DFT results

Q: What does r²SCAN+rVV10 give for tetragonal InZr2Sc in I4/mmm?
A: The cell volume per atom is 22.3 Å³/atom.

Task: estimate the r²SCAN+rVV10 result for cinnabar-type mercuric selenide(10-12) surface.
Answer: surface energy γ 0.36 J/m²